Computed values

According to HSE06 with spin–orbit coupling, positive charge carriers (holes) in AsBaS3 in P21/c, No. 14 has a Seebeck coefficient α for a doping density of 1e+18/cm³ at 300 K of 696 μV K⁻¹, a Seebeck coefficient α for a doping density of 1e+19/cm³ at 300 K of 498 μV K⁻¹, a Seebeck coefficient α for a doping density of 1e+20/cm³ at 300 K of 303 μV K⁻¹ and a Seebeck coefficient α for a doping density of 1e+21/cm³ at 300 K of 124 μV K⁻¹.

According to r2SCAN, O3W in Im-3, No. 204 has a cohesive energy with SOC of 6.29 eV/atom. Measurements on O3W (P21/c) find a cohesive energy of 2439.8 kJ/mol (standard enthalpy of atomisation at 298 K).

According to r2SCAN, MoO6PTl in Fddd, No. 70 has an average second-order on-site IFC of Tl atoms of 23 N/m, an average second-order on-site IFC of Mo atoms of 763 N/m, an average second-order on-site IFC of P atoms of 965 N/m and an average second-order on-site IFC of O atoms of 321 N/m.

According to r2SCAN with spin–orbit coupling, positive charge carriers (holes) in ordered Mg0.2Cd0.8Se in I-4, No. 82 has a Seebeck coefficient α for a doping density of 1e+18/cm³ at 900 K of 696 μV K⁻¹, a Seebeck coefficient α for a doping density of 1e+19/cm³ at 900 K of 498 μV K⁻¹, a Seebeck coefficient α for a doping density of 1e+20/cm³ at 900 K of 304 μV K⁻¹ and a Seebeck coefficient α for a doping density of 1e+21/cm³ at 900 K of 136 μV K⁻¹.

At the r2SCAN level, CeHo3S6 in P21/m (at 300 K) shows a κ_lat (a axis) of 2.5 W/m-K, a lattice thermal conductivity along the b axis of 4.3 W/m-K and a κ_L,c of 3.3 W/m-K.

At the r2SCAN and r2SCAN+rVV10 level, AsGaSiTe in P3m1, No. 156 shows an ε_∞ of 9.67, an ε_0 − ε_∞ of 1.06, a refractive index of 3.11, a birefringence Δn of 0.451, a below-gap reflectance of 0.264 and an electronic polarisability of 18.7 Å³ per formula unit.

At the r2SCAN+rVV10 level, AsBa2GaO in P21/m, No. 11 (T/K = 300) shows a 3rd-order/2nd-order force ratio in percent for thermal displacements with classical statistics of 21, a Γ_4ph as a percentage of Γ_total for heat-carrying phonons of 12 and a percent of lattice heat conduction due to interband phonon tunneling of 8.

According to r2SCAN with spin–orbit coupling, conduction-band electrons in orthorhombic GeS2 in Fdd2, No. 43 has a Seebeck coefficient α for a doping density of 1e+18/cm³ at 900 K of -741 μV K⁻¹, a Seebeck coefficient α for a doping density of 1e+19/cm³ at 900 K of -542 μV K⁻¹, a Seebeck coefficient α for a doping density of 1e+20/cm³ at 900 K of -344 μV K⁻¹ and a Seebeck coefficient α for a doping density of 1e+21/cm³ at 900 K of -153 μV K⁻¹.

According to r2SCAN, ordered Na0.5Li0.5BNH5 in P-1, No. 2 has a minimum nitrogen–hydrogen bond distance d_min of 1.02 angstrom, a minimum boron–hydrogen bond distance d_min of 1.23 angstrom, a minimum lithium–hydrogen bond distance d_min of 2.05 angstrom and a minimum sodium–hydrogen bond distance d_min of 2.23 angstrom.

At the r2SCAN+rVV10 level, sulvanite-type Cu3TaTe4 (T/K = 600) shows a median free path ℓ of the phonons that carry heat of 41 nm, a median heat-carrier speed of 1.6 km s⁻¹ and a median τ_ph (heat carriers) of 22 ps.

According to r2SCAN, BaO3Pd in P63cm, No. 185 (T/K = 600) has a κ_L along a in a single 100 nm grain of 1.1 W/m-K, a b-axis lattice thermal conductivity of a single 100 nm grain of 1.1 W/m-K and an intragrain lattice thermal conductivity along c for a grain size of 100 nm of 12 W/m-K.

At the r2SCAN level, dolomite-type B2BaO6Ti (T/K = 300) shows a phonon frequency at which cumulative κ_lat reaches 50% of the total of 137 1/cm and a phonon frequency at which cumulative κ_lat reaches 90% of the total of 365 1/cm.

At the HSE06 with spin–orbit coupling level, conduction-band electrons in CH4LiO3P in P21/c, No. 14 shows a Seebeck coefficient α for a doping density of 1e+18/cm³ at 600 K of -523 μV K⁻¹, a Seebeck coefficient α for a doping density of 1e+19/cm³ at 600 K of -327 μV K⁻¹, a Seebeck coefficient α for a doping density of 1e+20/cm³ at 600 K of -147 μV K⁻¹ and a Seebeck coefficient α for a doping density of 1e+21/cm³ at 600 K of -27 μV K⁻¹.

At the r2SCAN with spin–orbit coupling level, conduction-band electrons in ordered Mg0.25Hg0.75Se in P-43m, No. 215 (remark: The undoped crystal's own electrons and holes change the coefficient by 10 μV/K or more up to 10¹⁸ per cm³ at 600 K and up to 10¹⁹ at 900 K, and the second set's often at heavier doping and lower temperature too. Those values hang on the gap, and on giving electrons and holes the same relaxation time. r2SCAN usually makes a gap too narrow. HSE06 gives these bands a gap of 0.65 eV) shows a Seebeck coefficient α for a doping density of 1e+18/cm³ at 900 K of -122 μV K⁻¹ and a Seebeck coefficient α for a doping density of 1e+19/cm³ at 900 K of -120 μV K⁻¹.

According to r2SCAN, Bi2MgSnO6 in R3 (remark: signs depend on the cell's orientation) has a linear electrooptic coefficient r51 (electronic only) of 1.18 pm/V, a linear electrooptic coefficient r13 (electronic only) of 1.12 pm/V, a linear electrooptic coefficient r33 (electronic only) of 0.52 pm/V, a linear electrooptic coefficient r22 (electronic only) of 0.59 pm/V, a linear electrooptic coefficient r11 (electronic only) of 0.22 pm/V and a linear electrooptic coefficient r41 (electronic only) of 0.00 pm/V.

At the r2SCAN+rVV10 and r2SCAN level, CrCu2S4 in I-42m, No. 121 (remark: signs depend on the cell's orientation) shows a piezoelectric strain constant d14 of -6.4 pC/N and a piezoelectric strain constant d36 of 1.4 pC/N.

At the r2SCAN+rVV10 level, ordered Hg0.5Zn0.5Te in Cm, No. 8 (T/K = 300) shows a median free path ℓ of the phonons that carry heat of 13 nm, a median heat-carrier speed of 1.5 km s⁻¹ and a median τ_ph (heat carriers) of 9.9 ps.

At the r2SCAN+rVV10 level, ordered Mg0.25Hg0.5Cd0.25Te in I-42m, No. 121 shows a specific heat capacity at constant volume c_V (T = 298 K) of 0.185 J/(g K).

According to r2SCAN with spin–orbit coupling, conduction-band electrons in CaMg2Sb2 in P-3m1, No. 164 (remark: The undoped crystal's own electrons and holes change the coefficient by 10 μV/K or more up to 10¹⁸ per cm³ at 900 K, and the second set's often at heavier doping and lower temperature too. Those values hang on the gap, and on giving electrons and holes the same relaxation time. r2SCAN usually makes a gap too narrow. HSE06 gives these bands a gap of 1.14 eV) has a Seebeck coefficient α for a doping density of 1e+18/cm³ at 300 K of -508 μV K⁻¹, a Seebeck coefficient α for a doping density of 1e+19/cm³ at 300 K of -312 μV K⁻¹, a Seebeck coefficient α for a doping density of 1e+20/cm³ at 300 K of -137 μV K⁻¹ and a Seebeck coefficient α for a doping density of 1e+21/cm³ at 300 K of -37 μV K⁻¹.

According to r2SCAN, La2GeS5 in P21/c has a La-projected ⟨ω_ph⟩ of 103 1/cm, a Ge-projected ⟨ω_ph⟩ of 212 1/cm and a S-projected ⟨ω_ph⟩ of 228 1/cm.

At the r2SCAN level, CsCu3O2 in P-3m1, No. 164 (T/K = 300) shows a median v_g (heat carriers, highest-κ direction) of 1.2 km s⁻¹ and a median phonon scattering time for heat-carrying modes in the direction of best heat conduction of 2.1 ps.

According to r2SCAN+U and HSE06, ZnCr2SnO6 in R3 has an ω_LO,max of 714 1/cm.

According to r2SCAN+rVV10, Cl3Y in C2/m, No. 12 (remark: without LO-TO splitting) has a highest phonon wavenumber at q = 0 (without LO–TO splitting) of 273 1/cm.

At the r2SCAN+rVV10 and r2SCAN level, In2S3SeZn in P1, No. 1 shows an electron polaron coupling constant α of 0.560, a polaron binding energy for electrons of 19 meV, a polaron effective mass m*_p (electron) of 0.21 m0, a Fröhlich electron-phonon coupling parameter for holes of 1.07, a hole polaron binding energy of 35 meV and a mean energy of the longitudinal polar phonons of 33 meV.

At the r2SCAN with spin–orbit coupling level, holes in Cu2MgS2 in P-3m1 shows a Seebeck coefficient α for a doping density of 1e+18/cm³ at 300 K of 600 μV K⁻¹, a Seebeck coefficient α for a doping density of 1e+19/cm³ at 300 K of 402 μV K⁻¹, a Seebeck coefficient α for a doping density of 1e+20/cm³ at 300 K of 204 μV K⁻¹ and a Seebeck coefficient α for a doping density of 1e+21/cm³ at 300 K of 46 μV K⁻¹.

According to r2SCAN with spin–orbit coupling, holes in Ag2SiO3 in P212121 (remark: The undoped crystal's own electrons and holes change the coefficient by 10 μV/K or more up to 10¹⁹ per cm³ at 900 K, and the second set's often at heavier doping and lower temperature too. Those values, of which some even have their sign reversed, hang on the gap, and on giving electrons and holes the same relaxation time. r2SCAN usually makes a gap too narrow. HSE06 gives these bands a gap of 2.00 eV) has a Seebeck coefficient α for a doping density of 1e+18/cm³ at 300 K of 637 μV K⁻¹, a Seebeck coefficient α for a doping density of 1e+19/cm³ at 300 K of 439 μV K⁻¹, a Seebeck coefficient α for a doping density of 1e+20/cm³ at 300 K of 244 μV K⁻¹ and a Seebeck coefficient α for a doping density of 1e+21/cm³ at 300 K of 74 μV K⁻¹.

According to r2SCAN+rVV10, ordered CuIn0.5Al0.5Te2 in I-4, No. 82 (T/K = 300) has a κ_lat (a axis) of 8.5 W/m-K, a lattice thermal conductivity along the b axis of 8.5 W/m-K and a κ_L,c of 7.8 W/m-K.

At the r2SCAN+U and HSE06 level, CoSnTeO6 in P-31c shows an ε_s of 10.4.

According to r2SCAN, B2BaF2O6Zn3 in P-3, No. 147 (T/K = 600) has a frequency below which phonons contribute 50% of κ_L in 100 nm grains of 59 1/cm and a frequency below which phonons contribute 90% of κ_L in 100 nm grains of 342 1/cm.

At the r2SCAN+U and HSE06 level, AuCrF6 in R-3, No. 148 shows a wavenumber ν̃ of the most intense IR line of 507 1/cm, an infrared intensity I_IR of the strongest IR-active phonon of 1351 km/mol, a total IR intensity of 2429 km/mol and an ω_LO,max of 588 1/cm.

According to r2SCAN+rVV10, AgSe3SrY in P21/m, No. 11 has a one-dimensional rms displacement of Ag atoms at 0 K of 0.047 angstrom, a one-dimensional rms displacement of Sr atoms at 0 K of 0.045 angstrom, a one-dimensional rms displacement of Y atoms at 0 K of 0.040 angstrom and a one-dimensional rms displacement of Se atoms at 0 K of 0.043 angstrom.

According to r2SCAN+U, CaO9P2V2 in Pnma, No. 62 (T/K = 300) has a median free path ℓ of the phonons that carry heat of 6.8 nm, a median heat-carrier speed of 2.8 km s⁻¹ and a median τ_ph (heat carriers) of 2.3 ps.